First-principles data

| Compound | Space group | Case | Functional | Remark | Formation energy [eV per atom] | experiment |
|---|---|---|---|---|---|---|
| VTiO<sub>4</sub> | C2/c, No. 15 | - | r²SCAN | doubtful: it includes the strain energy of another functional's geometry | -2.94 | - |
| AlScYN<sub>3</sub> | I4mm, No. 107 | - | PBE | - | -1.39 | - |
| CuBaO<sub>2</sub> | Pmma, No. 51 | - | PBEsol | doubtful | -1.66 | - |
| GeSc<sub>2</sub>S<sub>2</sub>Te<sub>2</sub> | R3m, No. 160 | - | rev-vdW-DF2 | - | -0.55 | - |
| PdCo<sub>2</sub>Ge | Fm-3m, No. 225 | - | PBEsol | - | -0.05 | - |
| Au7GeSi | P3m1 | - | PBEsol | doubtful: it includes the strain energy of another functional's geometry | 0.08 | - |
| CuAgAl<sub>2</sub> | P-6m2, No. 187 | - | PBEsol | - | -0.08 | - |
| GaFe<sub>2</sub>PrP | I4mm, No. 107 | - | SevenNet-l3i5 (machine-learned potential) | - | -0.60 | - |
| HfSi<sub>3</sub>O<sub>8</sub> | R3m, No. 160 | - | PBEsol | - | -2.94 | - |
| ordered HgSe<sub>0.25</sub>Te<sub>0.75</sub> | P3m1, No. 156 | - | RPBE | - | -0.30 | - |
| MnTi<sub>2</sub>AgF<sub>10</sub> | Fddd, No. 70 | - | PBE+U | - | -3.23 | - |
| MgZnO2 | Fd-3m | - | r2SCAN+rVV10 | doubtful: it includes the strain energy of another functional's geometry | -2.35 | - |
| kotulskite (PdTe) | P6<sub>3</sub>/mmc, No. 194 | - | LAK | - | -0.31 | formation enthalpy = -39 kJ/mol (298 K) |
| IrRuGeSi | P4mm, No. 99 | - | PBE | - | -0.30 | - |
| Sr2CrO4 | Fmmm | - | r²SCAN | not the ground state | -2.79 | - |
| ordered MoS<sub>1.5</sub>Te<sub>0.5</sub> | P3m1, No. 156 | - | PBE+D3(BJ) | - | -0.78 | - |
| SrPbHf2Se6 | Amm2 | - | PW91 | doubtful: it includes the strain energy of another functional's geometry | -1.22 | - |
| HfGeO4 | P-4m2 | - | PBEsol | - | -2.49 | - |
| TaGaCs<sub>4</sub>Cl<sub>12</sub> | R-3m, No. 166 | - | PBEsol | - | -1.69 | - |
| Mo<sub>2</sub>Ti<sub>5</sub>C<sub>3</sub>N<sub>4</sub> | Cm, No. 8 | - | MACE-MPA-0 (machine-learned potential) | - | -1.14 | - |
| ordered In<sub>0.25</sub>Ga<sub>0.75</sub>N | P3m1, No. 156 | - | PET-OMat-S (machine-learned potential) | - | -0.32 | - |
| ZrSiO4 | P-4m2 | - | PBEsol | - | -2.67 | ZrSiO4 (phase not stated): formation enthalpy = -2033.4 kJ/mol (298 K) |
| Na<sub>6</sub>NP | P-6m2, No. 187 | - | rSCAN | doubtful: it includes the strain energy of another functional's geometry | -0.06 | - |
| ordered Ta<sub>0.5</sub>Nb<sub>0.5</sub>N | P-6m2, No. 187 | - | PBE | - | -1.26 | - |
| TaHfCN | P3m1, No. 156 | - | PBE | - | -1.09 | - |
| Nb<sub>4</sub>Ta<sub>2</sub>C<sub>3</sub> | C2/m, No. 12 | C2/m order with 44% unlike pairs | PBE | doubtful: it includes the strain energy of another functional's geometry | -0.58 | - |
| BSbO<sub>4</sub> | P6<sub>4</sub>22, No. 181 | - | PBEsol | - | -1.50 | - |
| EuCa2InN3 | Cmcm | - | PBE+U | - | -0.71 | - |
| In<sub>2</sub>Al<sub>2</sub>As<sub>3</sub>Bi | Pm, No. 6 | - | TPSS | - | -0.19 | - |
| TiNb2CN2 | I4mm | - | PET-OMat-S (machine-learned potential) | - | -1.06 | - |
| CuCaOSe | Pmmm, No. 47 | - | LDA | - | -1.16 | - |
| Al<sub>2</sub>B<sub>2</sub>N<sub>3</sub>P | Cm, No. 8 | - | LDA | - | -0.87 | - |